Simulation summary

Task: estimate the DFT (r2SCAN) result for palladium telluride (Pd₁₃Te₃) (space group No. 227).
Answer: shear elastic modulus 25 GPa and tensile modulus 71 GPa

Q: What does G₀W₀@PBEsol give for lithium lanthanum tantalum oxide (Li₂LaTa₂O₇) (space group No. 139) (start: PBEsol)?
A: The Fermi-level renormalisation factor Z from one-shot GW on PBEsol is 0.548, the band narrowing at E_F from PBEsol to G0W0 is -84 % and the width of the occupied bands in PBEsol-based single-shot GW is 1.75 eV.